First-principles data

Task: estimate the r²SCAN result for orthorhombic InCaI3 [Cmcm].
Answer: maximum phonon frequency at Γ (simulation cell) 184.4 cm-1

Task: estimate the GGA-PBEsol result for tetragonal CuAg2PS4 [I-4].
Answer: E_f -0.24 eV per atom

Q: What does GGA-PBEsol give for rhombohedral Sc2CS [R-3m]?
A: The volume per atom is 14.8 Å³ per atom.

Task: estimate the HSE result for rhombohedral Ag3SbSe3 [R3c].
Answer: calculated bandgap energy 1.50 eV

Task: estimate the PBEsol+DMFT result for tetragonal AgPdY2 [P4/mmm] (-2% biaxial strain in the (110) plane).
Answer: calculated bandgap energy 0.00 eV

Q: What does HSE give for NiAs-type scandium monotelluride [P63/mmc] (+1.5% uniaxial strain along [11-20])?
A: The lowest optical-branch frequency at the BZ center (negative for an imaginary mode) is 120.6 cm-1.

Q: What does GGA-PBEsol give for monoclinic Au4SnSiBi4 [Pm] (remark: without LO-TO splitting)?
A: The maximum zone-center phonon frequency (no LO-TO splitting) is 315 cm-1.

Q: What does HSE give for chalcopyrite zinc tin arsenide (+1% biaxial strain in the (001) plane)?
A: The lowest optical-branch frequency at the BZ center (negative for an imaginary mode) is 67.11 cm-1.

Q: What does HSE give for tetragonal ordered Ga0.8Al0.2N [I-4]?
A: The lowest optical-branch frequency at the BZ center (negative for an imaginary mode) is 200.7 cm-1.

Task: estimate the HSE result for HgO2 [Pa-3] (at 10 GPa).
Answer: lowest optical-branch frequency at the BZ center (negative for an imaginary mode) 37.81 cm-1

Q: What does r2SCAN+D3(BJ) give for rhombohedral YLiTeSe [R3m]?
A: The volume per atom is 25.3 Å³ per atom.

Task: estimate the r2SCAN+SOC result for orthorhombic Pd3TaTi2Ge3 [Amm2].
Answer: volume per atom 15.6 Å³ per atom

Q: What does r²SCAN give for rhombohedral BiCd2SbO6 [R-3] (on the lattice of Zn2BiSbO6)?
A: The calculated smallest direct gap is 2.805 eV.

Task: estimate the MACE-MPA-0 (machine-learned potential) result for tetragonal PtSO4 (platinum(II) sulfate) [I-4].
Answer: bulk elastic modulus 48 GPa

Task: estimate the r2SCAN+rVV10 result for delafossite CoPdO2 [R-3m] (at 7.5 GPa).
Answer: volume per atom 9.8 Å³ per atom

Q: What does GGA-PBEsol give for Be2Si [Fm-3m]?
A: The lowest optical-branch frequency at the BZ center (negative for an imaginary mode) is 370.5 cm-1.

Task: estimate the PET-MAD-S 1.6 (machine-learned potential) result for rhombohedral In4HgAs4Se [R3m].
Answer: E_f -0.36 eV per atom

Q: What does AM05 give for tetragonal AlBaSr2 [P4mm]?
A: The E_f is -0.07 eV per atom.

Q: What does r²SCAN give for rhombohedral SnNiF6 [R-3]?
A: The E_f is -2.55 eV per atom.

Task: estimate the GW (G0W0 from PBEsol) result for tetragonal GeSbO2I [I4mm].
Answer: calculated bandgap energy 1.90 eV

Q: What does SG4 give for orthorhombic Zn4CdSTe4 [Imm2]?
A: The electron effective mass is 0.09 m0.

Q: What does BEEF-vdW give for TaSnSSe3 [P3m1] (+3% shear strain between [11-20] and [1-100])?
A: The density of electronic states g(E) within roughly 0.2 eV on either side of the Fermi level is 0.418 states/eV per atom, the strain energy Es is 2.902 meV/atom and the shear stress σs is 1.182 GPa.

Task: estimate the vdW-DF-cx result for Ag3Cu5 [Cmmm].
Answer: density of electronic states g(E) within roughly 0.4 eV on either side of the Fermi level 0.293 states/eV per atom

Q: What does LC-ωPBE give for cubic SnZrRa2O6 [Fm-3m] (-1% biaxial strain in the (001) plane)?
A: The calculated smallest direct gap is 11.41 eV.